Simulation summary

When InGaBP3 (P63mc) is calculated with GAM, the mean atomic volume is 19.3 Å³ per atom.